DFT results

Hf3Co2Ag3 [P-62m] | SevenNet-0 (machine-learned potential) (remark: without LO-TO splitting) | highest-frequency Γ mode without LO–TO splitting 175 1/cm
LaSrO₂Br [I4mm, no. 107] | TASK | theoretical lowest direct bandgap 5.639 eV
trinickel carbide [P6₃22, no. 182] | GGA-PBEsol | crystallographic density D_x 8.257 g/cm^3 | mean nearest-neighbour distance 1.865 Å | a-axis lattice constant 4.519 Å | unit cell dimension c 4.278 Å | mean C-site bond distance (CN = 6) 1.865 Å [experiment: Ni3C (R-3c): density = 7.957 g/cm³ (298 K)]
Ta2Ni3PdAu2 [C222] | r²SCAN | near-Fermi-level density of states (DOS, window half-width ≈ 0.4 eV) 0.711 states/eV per atom
molybdenum(IV) oxide [Pa-3, no. 205], shear strain of +3.6% between the [001] and [110] directions | r²SCAN | mean nearest-neighbour distance 2.030 Å | shortest Mo–neighbor distance in the first coordination shell 2.020 Å | maximum distance from Mo to its first-shell neighbors 2.075 Å
LiPd₂Sb [Fm-3m, no. 225], constrained to the YPd₂Sb lattice | MACE-MPA-0 (machine-learned potential) | polycrystalline P-wave velocity 2.489 km/s | transverse sound velocity v_t of the polycrystalline aggregate 1.143 km/s | Debye temperature Θ_D from the average sound velocity 142.0 K
YCo₂Ga₂ [I4/mmm, no. 139] | PET-OMat-S (machine-learned potential) | c44 42.78 GPa | VRH Poisson's ratio 0.328 | polycrystalline P-wave velocity 4.901 km/s | transverse sound velocity v_t of the polycrystalline aggregate 2.480 km/s | Debye temperature Θ_D from the average sound velocity 326.4 K
BaCu₂Sn₂ [P4/nmm, no. 129] | r²SCAN | formation energy from the elements -0.35 eV per atom
WMoSSe₂Te [P3m1, no. 156], -1% equibiaxial strain in (0001) | BEEF-vdW | strain energy E_s 2.943 meV atom⁻¹ | average in-plane normal stress (+ tensile, − compressive) -2.000 GPa
WTi3O8 [Immm], -1.2% biaxial strain in the (001) plane | GGA-PBEsol | magnetization M 0.05 μB/atom
Ta4WSSe9 [R3m] | r2SCAN+rVV10 | near-Fermi-level density of states (DOS, window half-width ≈ 0.4 eV) 0.512 states/eV per atom
Ba₇Sb₃N₂ [I4/mmm, no. 139], external pressure of 3 GPa | r²SCAN | V/N 33.0 A^3/atom
Al2B2P3As [P3m1] | GGA-PBEsol | lowest zone-centre optic mode frequency (negative when imaginary) 57.39 1/cm
Mn₃PtPdNi₇ [Fmmm, no. 69] | r²SCAN | formation energy from the elements -0.26 eV per atom
TiSn₂O₆ [P-31c, no. 163] | r²SCAN | theoretical band gap 2.92 eV
Na₂SiMoN₄ [I-4, no. 82], +4.5% equibiaxial strain in (001) | HISS | theoretical band gap 3.95 eV